Simulation summary

## Mo at the Σ3(111)[1-10] coherent twin boundary in fcc Rh, 1.33 solute atoms per nm²
DFT-r2SCAN results
remark: this method missed its lab check
segregation energy from its most stable site in bulk Rh (negative if bound) (most stable site): -0.06 eV

## S diffusion along the coincidence interface of Rh(111) with N-terminated TiN(111), matched at 16:13 surface cells, rotated by 13.9°, TiN strained by -0.4% and -0.4%
DFT-r2SCAN results
remark: this method missed its lab check; an idealized interface
segregation energy from its most stable site in bulk Rh (negative if bound): -1.29 eV